DFT results

LDA gives C4H12I4N2 (#2) (P = 3 GPa) a calculated E_gap of 1.70 eV.